First-principles data

## Al1 In1 O3 (No. 62), 300 K
r²SCAN results
lattice thermal conductivity: 6.9 W m⁻¹ K⁻¹
phonon thermal conductivity of the isotopically pure crystal: 7.0 W m⁻¹ K⁻¹
lattice contribution to the thermal conductivity with 100 nm grains: 4.5 W m⁻¹ K⁻¹
phonon thermal diffusivity: 2.3 mm²/s
constant-volume heat capacity: 3.07 MJ/(m³ K)
heat-capacity-weighted mean anharmonic linewidth relative to frequency (%): 2.0